Relaxed structures from a DFT study of these cases:
- an O vacancy with 2 N in place of 2 O beside it near the interface of amorphous SiO2 on β-Ga2O3(-201)
- an O vacancy near the interface of amorphous SiO2 on β-Ga2O3(-201)

They can include metastable forms and reference structures, such as a clean host or a free molecule. Learned potentials proposed many of the starting structures, and made any amorphous part.

A periodic cell (Ga60N2O153Si33, charge +3, net moment 1 μB), relaxed in r2SCAN:
248
Lattice="10.5862 0 0 0.3246 10.5813 0 0 0 27.0751" pbc="T T T"
Ga 8.007 0.581 0.345
Ga 4.09 6.819 0.368
Ga 10.286 2.878 0.593
Ga 1.757 4.759 0.678
O 9.776 1.11 0.852
O 3.508 5.149 0.931
O 5.844 7.123 0.939
O 8.056 9.386 0.882
O 8.964 6.515 1.019
O 2.055 0.347 1.228
O 1.416 3.047 1.179
O 10.759 8.885 1.246
Ga 6.383 8.822 1.256
O 6.95 1.648 1.382
O 3.029 8.002 1.383
O 4.117 2.398 1.499
O 9.07 3.848 1.534
O 6.296 4.447 1.544
O 5.136 10.091 1.465
O 0.835 5.984 1.667
Ga 9.05 8.458 2.248
Ga 0.156 0.073 2.269
Ga 5.322 1.188 2.257
Ga 7.554 3.143 2.345
Ga 4.439 4.095 2.296
Ga 2.46 2.061 2.414
Ga 6.606 6.189 2.428
Ga 1.46 7.554 2.417
Ga 3.521 9.608 2.389
Ga 9.706 5.454 2.497
O 7.213 8.017 2.982
O 0.81 1.487 3.347
O 1.714 9.313 3.316
O 9.537 10.033 3.263
O 3.526 0.732 3.434
O 5.849 2.99 3.406
O 7.957 5.292 3.43
O 5.075 5.668 3.38
O 10.046 7.275 3.392
O 2.972 3.632 3.476
O 6.37 0.145 3.604
O 4.55 8.537 3.641
O 8.574 2.24 3.679
O 10.706 4.369 3.715
O 2.323 6.524 3.761
Ga 8.056 0.564 4.184
Ga 10.272 2.664 4.217
Ga 1.821 4.824 4.226
Ga 4.032 6.89 4.245
Ga 6.187 9.089 4.227
Ga 1.556 9.453 5.205
Ga 3.438 0.956 5.275
Ga 5.639 3.113 5.252
Ga 7.817 5.233 5.29
Ga 9.964 7.344 5.26
O 5.127 1.439 5.831
O 1.055 7.795 5.836
O 3.236 9.861 5.825
O 7.322 3.564 5.858
O 9.495 5.675 5.88
O 0.071 0.058 6.015
O 6.611 6.434 5.986
O 8.762 8.539 5.969
O 7.904 0.724 6.051
O 2.278 2.146 6.064
O 10.117 2.825 6.078
O 4.474 4.27 6.064
O 1.691 4.932 6.082
O 3.87 7.051 6.084
O 6.042 9.197 6.051
Ga 9.421 10.058 7.039
Ga 6.128 0.382 7.096
Ga 0.719 1.573 7.082
Ga 8.336 2.472 7.074
Ga 2.914 3.675 7.069
Ga 10.533 4.567 7.092
Ga 5.082 5.819 7.062
Ga 2.099 6.693 7.054
Ga 7.239 7.946 7.05
Ga 4.256 8.825 7.074
O 9.51 1.238 8.1
O 1.147 3.331 8.121
O 3.302 5.419 8.061
O 0.574 6.097 8.121
O 5.484 7.59 8.05
O 2.722 8.217 8.11
O 7.653 9.684 8.054
O 4.887 10.368 8.087
O 6.786 1.905 8.155
O 8.977 3.976 8.158
O 1.724 0.511 8.329
O 6.115 4.775 8.315
O 8.273 6.856 8.283
O 10.438 8.967 8.258
O 3.923 2.619 8.379
Ga 9.972 7.289 8.822
Ga 1.536 9.413 8.841
Ga 5.605 3.11 8.907
Ga 7.808 5.185 8.885
Ga 3.409 0.935 8.95
Ga 9.285 1.426 9.948
Ga 3.12 5.534 9.881
Ga 5.303 7.764 9.885
Ga 7.535 9.772 9.908
Ga 1.03 3.438 9.972
O 4.777 6.086 10.398
O 7.015 8.096 10.44
O 9.215 10.264 10.411
O 0.419 1.823 10.544
O 2.702 3.886 10.597
O 6.014 0.327 10.703
O 2.044 6.783 10.684
O 9.854 7.34 10.691
O 4.215 8.995 10.669
O 1.383 9.471 10.708
O 3.162 1.083 10.809
O 5.572 3.328 10.796
O 10.439 4.638 10.795
O 7.692 5.239 10.775
N 8.285 2.347 11.334
Ga 5.683 5.059 11.631
Ga 0.524 6.214 11.639
Ga 8.021 7.038 11.645
Ga 2.709 8.34 11.625
Ga 10.26 9.222 11.635
Ga 6.502 1.812 11.74
Ga 1.438 0.833 11.838
Ga 8.954 4.108 11.81
Ga 4.851 10.443 11.898
Ga 3.633 2.849 12.023
O 8.712 8.637 12.503
O 6.404 6.425 12.63
O 3.012 10.094 12.616
O 10.435 0.214 12.672
O 4.906 1.615 12.688
O 0.844 7.878 12.8
Ga 9.111 1.456 12.916
O 2.011 2.335 12.91
O 4.272 4.486 12.862
O 1.445 5.145 12.912
O 3.704 7.371 12.912
O 9.007 5.904 12.981
O 5.785 9.354 13.169
O 9.735 3.166 13.363
Ga 3.079 5.78 13.447
O 7.546 0.72 13.509
Ga 7.568 9.511 13.619
Ga 0.898 3.552 13.737
Ga 5.455 7.615 13.713
Si 0.753 7.849 14.441
Si 8.559 6.575 14.472
O 7.453 7.785 14.55
O 1.851 6.725 14.961
O 9.94 7.273 15.001
O 1.1 9.332 14.955
O 4.789 7.216 15.347
O 0.922 4.159 15.449
N 7.98 5.275 15.46
O 9.375 0.29 15.686
O 7.775 2.511 15.818
Si 1.646 5.456 16.032
O 3.244 5.134 16.128
Si 0.635 10.373 16.111
O 1.256 1.104 16.289
Si 7.295 3.974 16.292
O 5.695 4.073 16.335
Si 8.203 1.076 16.494
O 3.394 2.675 16.666
Si 4.815 7.952 16.75
O 6.911 0.192 16.889
Si 4.17 4.057 16.913
O 3.883 9.302 16.873
O 6.355 8.356 17.139
O 0.858 6.033 17.292
Si 2.165 1.903 17.392
O 0.638 9.499 17.451
O 8.936 1.523 17.869
O 7.883 4.01 17.983
O 4.202 7.046 17.966
Si 6.752 9.652 18.01
O 1.278 2.882 18.337
O 2.924 0.896 18.373
Si 3.797 9.973 18.367
O 4.275 4.484 18.478
O 9.102 6.206 18.645
Si 10.74 6.236 18.73
O 6.392 6.067 18.792
O 5.375 10.017 18.839
Si 8.41 2.613 18.901
Si 4.767 5.955 18.996
Si 1.006 9.15 18.988
O 8.009 9.398 19.007
Si 7.798 5.401 19.078
O 2.61 9.233 19.222
O 0.584 7.639 19.331
O 7.004 2.212 19.561
Si 0.647 3.45 19.724
O 0.661 5.06 19.688
O 9.662 3.004 19.798
O 10.555 10.09 19.831
Si 9.004 9.757 20.251
O 7.797 4.775 20.539
O 4.298 6.213 20.503
O 8.067 0.447 21.026
Si 6.87 1.518 21.051
O 1.375 3.018 21.072
O 5.413 0.869 21.225
O 9.088 8.538 21.309
O 3.247 10.298 21.737
Si 7.215 4.304 22.008
Si 4.339 5.652 22.037
O 7.242 2.688 22.101
O 5.673 4.737 22.141
Si 4.1 0.792 22.177
O 3.514 2.279 22.279
O 2.988 4.797 22.323
Si 2.308 3.33 22.365
O 0.854 8.797 22.566
Si 9.796 8.657 22.772
Si 2.136 9.775 22.858
O 8.207 4.965 23.078
O 4.471 6.872 23.079
O 1.178 0.572 23.392
O 9.222 10.016 23.468
O 4.635 0.391 23.646
O 9.289 7.352 23.587
O 1.406 3.117 23.722
O 3.065 9.169 24.032
Si 8.244 6.215 24.114
O 6.722 6.654 24.324
Si 0.847 1.756 24.409
Si 5.202 7.149 24.519
O 9.842 1.635 24.703
Si 4.384 9.887 24.679
Si 8.947 0.255 24.857
O 5.451 8.719 24.91
O 7.629 0.708 25.648
O 8.738 5.719 25.558
O 4.276 6.536 25.677
O 1.52 1.499 25.887
O 9.915 9.725 25.883
O 3.686 0.04 26.078
O 10.798 7.235 26.275
O 1.79 9.401 26.328
Si 2.195 0.226 26.656
O 0.146 4.618 26.691
Si 9.789 6.024 26.722
Si 0.355 8.788 26.659

A periodic cell (Ga60N2O153Si33, charge +3, net moment 1 μB), relaxed in r2SCAN:
248
Lattice="10.5862 0 0 0.3246 10.5813 0 0 0 27.0751" pbc="T T T"
Ga 8.005 0.592 0.334
Ga 4.103 6.827 0.347
Ga 10.307 2.885 0.567
Ga 1.777 4.773 0.685
O 9.782 1.118 0.836
O 3.529 5.158 0.935
O 5.834 7.17 0.922
O 8.06 9.405 0.892
O 8.971 6.515 1.018
O 1.455 3.039 1.147
O 2.069 0.371 1.234
Ga 6.388 8.841 1.27
O 10.755 8.892 1.251
O 6.932 1.631 1.388
O 3.041 8.006 1.386
O 4.154 2.398 1.545
O 9.109 3.843 1.533
O 6.299 4.484 1.481
O 5.15 10.124 1.502
O 0.848 5.985 1.677
Ga 7.477 3.231 2.218
Ga 0.136 0.084 2.254
Ga 4.577 4.211 2.3
Ga 6.649 6.128 2.32
Ga 9.047 8.47 2.259
Ga 5.401 1.131 2.398
Ga 1.466 7.561 2.409
Ga 3.527 9.614 2.373
Ga 2.38 2.086 2.474
Ga 9.71 5.461 2.493
O 7.227 7.999 2.968
O 0.748 1.519 3.345
O 1.727 9.326 3.299
O 9.535 10.058 3.266
O 3.51 0.787 3.43
O 5.69 2.845 3.417
O 3.004 3.663 3.406
O 7.99 5.314 3.435
O 5.135 5.711 3.424
O 10.065 7.296 3.397
O 8.482 2.3 3.633
O 6.395 0.083 3.664
O 0.139 4.386 3.708
O 4.549 8.579 3.668
O 2.332 6.54 3.77
Ga 8.064 0.61 4.179
Ga 10.176 2.716 4.179
Ga 1.842 4.829 4.209
Ga 4.05 6.912 4.233
Ga 6.232 9.01 4.255
Ga 1.556 9.409 5.172
Ga 3.43 0.936 5.292
Ga 5.586 3.081 5.254
Ga 7.776 5.228 5.277
Ga 9.943 7.316 5.26
O 7.27 3.555 5.844
O 3.207 9.854 5.844
O 0.067 0.018 5.942
O 5.103 1.408 5.861
O 9.462 5.658 5.888
O 1.03 7.78 5.855
O 7.902 0.738 6.05
O 6.601 6.444 6.001
O 8.741 8.512 5.986
O 2.251 2.133 6.052
O 10.063 2.82 6.054
O 4.437 4.255 6.074
O 1.662 4.915 6.074
O 3.864 7.047 6.074
O 6.039 9.188 6.075
Ga 0.686 1.551 6.977
Ga 2.083 6.65 7.023
Ga 9.41 10.039 6.971
Ga 6.096 0.372 7.124
Ga 8.297 2.467 7.1
Ga 2.865 3.676 7.088
Ga 10.482 4.562 7.107
Ga 5.063 5.821 7.055
Ga 7.223 7.934 7.106
Ga 4.274 8.813 7.056
O 9.581 1.145 8.019
O 6.747 1.911 8.149
O 1.075 3.315 8.132
O 3.264 5.422 8.061
O 0.539 6.109 8.139
O 5.475 7.601 8.062
O 2.757 8.146 8.093
O 7.644 9.709 8.08
O 4.813 10.381 8.094
O 8.929 3.968 8.155
O 3.856 2.608 8.343
O 6.095 4.791 8.302
O 8.255 6.844 8.326
O 10.417 9 8.304
O 1.585 0.498 8.424
Ga 5.532 3.13 8.824
Ga 1.601 9.275 8.833
Ga 7.779 5.172 8.934
Ga 9.939 7.303 8.874
Ga 3.345 0.946 9.008
Ga 10.163 0.669 9.687
Ga 3.036 5.651 9.879
Ga 5.252 7.849 9.897
Ga 7.494 9.888 9.938
Ga 0.914 3.482 9.994
O 4.72 6.154 10.373
O 6.975 8.183 10.436
O 2.577 4.012 10.582
O 4.116 9.058 10.638
O 1.147 9.659 10.62
O 9.135 10.403 10.555
O 5.916 0.378 10.729
O 0.375 1.898 10.733
O 5.462 3.386 10.706
O 1.957 6.935 10.67
O 9.774 7.39 10.748
O 3.127 1.249 10.81
O 7.617 5.232 10.821
O 10.322 4.669 10.851
Ga 5.64 5.13 11.596
Ga 6.23 1.931 11.66
Ga 0.481 6.26 11.653
Ga 7.941 7.121 11.677
Ga 2.662 8.46 11.737
Ga 10.169 9.26 11.778
Ga 3.529 2.904 11.948
N 7.976 2.45 11.982
Ga 8.91 4.188 12.008
Ga 4.67 10.483 12.006
Ga 1.476 0.836 12.056
O 6.353 6.501 12.619
O 8.59 8.727 12.573
O 4.791 1.666 12.742
O 2.924 10.067 12.69
O 10.371 0.246 12.776
O 4.24 4.515 12.803
O 0.819 7.941 12.819
O 1.407 5.186 12.909
O 3.689 7.366 12.881
O 2.014 2.397 12.99
O 8.972 5.949 13.01
O 5.78 9.419 13.229
Ga 9.071 1.443 13.251
Ga 3.059 5.794 13.448
O 9.769 3.186 13.477
Ga 5.385 7.67 13.713
Ga 0.917 3.605 13.812
Ga 7.521 9.489 13.871
O 7.753 0.591 14.326
Si 8.584 6.603 14.533
Si 0.807 7.876 14.479
O 7.44 7.756 14.635
O 1.881 6.704 14.953
O 9.969 7.328 15.002
O 1.239 9.307 15.02
O 4.758 7.245 15.346
O 0.95 4.188 15.514
N 8.057 5.31 15.516
O 9.65 0.381 15.724
O 7.793 2.581 15.732
Si 1.694 5.476 16.085
Si 8.179 0.998 16.171
O 3.278 5.135 16.18
Si 0.814 10.363 16.185
Si 7.339 3.999 16.299
O 5.744 4.159 16.334
O 1.507 1.029 16.366
O 6.961 0.037 16.731
O 3.531 2.667 16.708
Si 4.85 7.939 16.772
Si 4.242 4.079 16.948
O 3.96 9.312 16.925
O 6.404 8.263 17.156
O 0.904 6.097 17.317
Si 2.341 1.876 17.47
O 0.756 9.446 17.496
O 8.772 1.466 17.692
O 7.902 4.01 17.977
O 4.238 7.02 17.976
Si 6.856 9.597 17.951
O 1.401 2.853 18.361
Si 3.92 9.967 18.429
O 3.112 0.914 18.49
O 4.344 4.477 18.518
O 9.135 6.217 18.656
Si 8.394 2.524 18.785
Si 10.772 6.237 18.761
O 5.514 9.973 18.846
O 6.441 6.063 18.867
O 8.13 9.365 18.937
Si 4.816 5.956 19.026
Si 1.104 9.121 19.038
Si 7.849 5.376 19.096
O 2.71 9.231 19.268
O 0.669 7.61 19.403
O 7.006 2.206 19.541
O 9.684 2.882 19.661
Si 0.648 3.392 19.695
O 0.642 5.004 19.667
O 10.637 10.072 19.856
Si 9.067 9.743 20.215
O 4.301 6.232 20.514
O 7.89 4.744 20.554
O 8.091 0.426 20.974
Si 6.894 1.499 21.018
O 1.328 2.998 21.086
O 5.439 0.845 21.24
O 9.117 8.533 21.293
O 3.269 10.271 21.758
Si 7.246 4.275 21.993
Si 4.358 5.633 22.028
O 7.263 2.659 22.087
O 5.703 4.727 22.101
Si 4.117 0.781 22.176
O 3.509 2.26 22.244
Si 2.305 3.314 22.343
O 3.006 4.773 22.305
O 0.865 8.78 22.586
Si 9.802 8.647 22.761
Si 2.146 9.761 22.867
O 8.207 4.938 23.095
O 4.484 6.847 23.079
O 1.181 0.561 23.388
O 9.228 10.01 23.461
O 9.281 7.346 23.578
O 4.625 0.408 23.668
O 1.427 3.108 23.721
Si 8.246 6.2 24.11
O 3.065 9.168 24.058
O 6.727 6.641 24.343
Si 0.858 1.75 24.398
Si 5.208 7.142 24.514
O 9.855 1.631 24.706
Si 4.391 9.885 24.687
Si 8.951 0.253 24.845
O 5.459 8.715 24.902
O 7.634 0.714 25.638
O 8.755 5.709 25.553
O 4.258 6.541 25.662
O 1.534 1.495 25.881
O 9.91 9.725 25.883
O 3.695 0.026 26.102
O 10.805 7.236 26.284
O 1.787 9.401 26.348
Si 2.196 0.223 26.656
O 0.173 4.625 26.691
Si 9.795 6.021 26.718
Si 0.348 8.79 26.66

A periodic cell (Ga60N2O153Si33, charge +3, net moment 1 μB), relaxed in r2SCAN:
248
Lattice="10.5862 0 0 0.3246 10.5813 0 0 0 27.0751" pbc="T T T"
Ga 8.015 0.597 0.361
Ga 4.103 6.841 0.355
Ga 10.311 2.884 0.588
Ga 1.784 4.774 0.693
O 9.798 1.113 0.846
O 3.539 5.161 0.921
O 5.84 7.175 0.918
O 8.069 9.406 0.902
O 8.973 6.509 1.02
O 1.466 3.035 1.142
O 2.08 0.368 1.24
Ga 6.395 8.844 1.288
O 10.764 8.889 1.258
O 6.942 1.638 1.406
O 3.042 8.015 1.396
O 4.167 2.4 1.547
O 9.112 3.841 1.544
O 6.306 4.484 1.485
O 5.159 10.128 1.514
O 0.855 5.991 1.677
Ga 7.484 3.237 2.249
Ga 0.154 0.076 2.269
Ga 4.586 4.217 2.302
Ga 6.654 6.129 2.32
Ga 9.055 8.469 2.269
Ga 5.411 1.134 2.415
Ga 1.47 7.565 2.429
Ga 3.536 9.615 2.393
Ga 2.392 2.088 2.475
Ga 9.722 5.458 2.5
O 7.237 7.995 2.971
O 1.73 9.337 3.322
O 9.552 10.052 3.277
O 3.53 0.796 3.434
O 0.77 1.514 3.352
O 5.713 2.849 3.428
O 3.017 3.667 3.395
O 7.996 5.303 3.432
O 5.141 5.719 3.425
O 10.074 7.291 3.397
O 6.413 0.08 3.671
O 8.508 2.289 3.651
O 0.158 4.377 3.706
O 4.564 8.572 3.667
O 2.35 6.535 3.764
Ga 8.083 0.598 4.196
Ga 10.204 2.706 4.198
Ga 1.857 4.83 4.216
Ga 4.057 6.915 4.252
Ga 6.241 9.009 4.262
Ga 1.55 9.443 5.213
Ga 3.437 0.943 5.301
Ga 5.609 3.071 5.264
Ga 7.797 5.227 5.273
Ga 9.957 7.332 5.264
O 7.292 3.555 5.846
O 1.051 7.786 5.838
O 3.233 9.85 5.828
O 5.117 1.403 5.876
O 9.481 5.663 5.877
O 0.068 0.05 6.018
O 6.609 6.426 6.002
O 8.754 8.529 5.973
O 7.911 0.727 6.062
O 2.269 2.146 6.052
O 10.098 2.823 6.067
O 4.459 4.253 6.066
O 1.695 4.925 6.072
O 3.87 7.047 6.094
O 6.043 9.17 6.077
Ga 9.418 10.051 7.044
Ga 6.126 0.361 7.121
Ga 0.707 1.571 7.073
Ga 8.321 2.468 7.072
Ga 2.904 3.669 7.076
Ga 10.521 4.562 7.082
Ga 5.078 5.804 7.064
Ga 2.098 6.685 7.054
Ga 7.239 7.929 7.073
Ga 4.256 8.808 7.086
O 9.511 1.236 8.101
O 1.137 3.325 8.114
O 3.295 5.41 8.065
O 0.57 6.086 8.114
O 5.48 7.571 8.067
O 2.714 8.21 8.114
O 7.656 9.675 8.066
O 4.883 10.345 8.111
O 6.783 1.895 8.168
O 8.966 3.969 8.152
O 1.72 0.508 8.322
O 6.107 4.761 8.32
O 8.274 6.846 8.297
O 10.435 8.958 8.261
O 3.915 2.607 8.383
Ga 9.975 7.278 8.828
Ga 1.532 9.41 8.842
Ga 5.597 3.097 8.915
Ga 7.799 5.174 8.888
Ga 3.403 0.923 8.956
Ga 9.281 1.421 9.947
Ga 3.116 5.527 9.885
Ga 5.298 7.756 9.897
Ga 7.533 9.764 9.921
Ga 1.026 3.431 9.968
O 4.772 6.076 10.408
O 7.01 8.089 10.449
O 9.214 10.259 10.415
O 0.416 1.818 10.545
O 2.696 3.878 10.597
O 6.01 0.319 10.711
O 2.038 6.777 10.685
O 9.853 7.333 10.696
O 4.209 8.987 10.68
O 1.381 9.467 10.71
O 3.157 1.076 10.814
O 5.564 3.317 10.804
O 10.435 4.631 10.795
O 7.688 5.23 10.779
N 8.28 2.339 11.334
Ga 5.678 5.049 11.638
Ga 0.521 6.205 11.643
Ga 8.019 7.029 11.649
Ga 2.702 8.331 11.632
Ga 10.258 9.216 11.637
Ga 1.434 0.827 11.84
Ga 6.499 1.801 11.75
Ga 8.95 4.1 11.809
Ga 4.845 10.436 11.904
Ga 3.63 2.84 12.025
O 8.71 8.631 12.505
O 6.402 6.415 12.636
O 3.005 10.086 12.623
O 10.431 0.208 12.676
O 4.9 1.606 12.696
O 0.842 7.875 12.802
Ga 9.108 1.45 12.916
O 2.007 2.329 12.913
O 4.268 4.475 12.868
O 1.443 5.139 12.916
O 3.701 7.361 12.916
O 9.006 5.899 12.984
O 5.782 9.347 13.173
O 9.731 3.16 13.364
O 7.541 0.715 13.507
Ga 3.078 5.77 13.457
Ga 7.564 9.505 13.621
Ga 0.893 3.547 13.74
Ga 5.451 7.608 13.714
Si 0.75 7.847 14.443
Si 8.556 6.57 14.474
O 7.451 7.78 14.553
O 1.847 6.724 14.963
O 9.937 7.269 15.003
O 1.096 9.331 14.956
O 4.789 7.219 15.35
O 0.911 4.158 15.451
N 7.976 5.27 15.461
O 9.368 0.282 15.69
O 7.773 2.505 15.817
Si 1.643 5.453 16.03
O 3.242 5.125 16.107
Si 0.629 10.367 16.114
O 1.246 1.101 16.297
Si 7.29 3.967 16.29
O 5.69 4.06 16.328
Si 8.197 1.071 16.497
O 3.381 2.671 16.666
Si 4.813 7.956 16.752
O 6.903 0.191 16.895
Si 4.164 4.051 16.903
O 3.883 9.307 16.877
O 6.352 8.356 17.149
O 0.865 6.031 17.296
Si 2.156 1.901 17.399
O 0.634 9.489 17.451
O 8.927 1.518 17.874
O 7.874 4.004 17.982
O 4.193 7.045 17.962
Si 6.748 9.653 18.02
O 1.27 2.88 18.345
O 2.919 0.896 18.38
Si 3.794 9.974 18.373
O 4.265 4.483 18.466
O 9.096 6.204 18.629
Si 10.733 6.235 18.727
O 6.386 6.06 18.779
O 5.371 10.019 18.848
Si 8.398 2.608 18.904
Si 4.761 5.952 18.987
Si 1.004 9.146 18.989
O 8.006 9.403 19.018
Si 7.793 5.399 19.07
O 2.608 9.229 19.224
O 0.576 7.636 19.333
O 6.993 2.209 19.569
Si 0.633 3.451 19.728
O 0.646 5.06 19.688
O 9.649 3.002 19.8
O 10.558 10.09 19.831
Si 9.008 9.762 20.257
O 7.796 4.782 20.533
O 4.296 6.209 20.493
O 8.085 0.461 21.029
Si 6.877 1.518 21.063
O 1.35 3.03 21.084
O 5.433 0.846 21.256
O 9.089 8.549 21.321
O 3.261 10.286 21.746
Si 7.217 4.312 22.005
Si 4.342 5.655 22.03
O 7.248 2.696 22.104
O 5.674 4.739 22.136
Si 4.099 0.799 22.18
O 3.516 2.289 22.221
O 2.989 4.804 22.322
Si 2.31 3.336 22.356
O 0.857 8.795 22.578
Si 9.796 8.667 22.784
Si 2.138 9.776 22.863
O 8.211 4.979 23.069
O 4.482 6.881 23.061
O 1.173 0.581 23.366
O 9.233 10.033 23.477
O 9.276 7.369 23.601
O 4.589 0.453 23.68
O 1.436 3.114 23.73
Si 8.244 6.216 24.122
O 3.059 9.188 24.052
O 6.718 6.633 24.349
Si 0.872 1.751 24.408
Si 5.206 7.166 24.504
O 9.872 1.639 24.73
Si 4.389 9.898 24.685
O 5.482 8.743 24.842
Si 8.963 0.264 24.872
O 8.76 5.704 25.552
O 7.647 0.726 25.661
O 4.248 6.599 25.657
O 1.57 1.479 25.871
O 9.921 9.721 25.889
O 4.036 10.579 26.12
O 10.803 7.234 26.284
O 1.793 9.393 26.351
Si 2.21 0.208 26.668
O 0.176 4.622 26.698
Si 9.798 6.016 26.724
Si 0.354 8.785 26.671
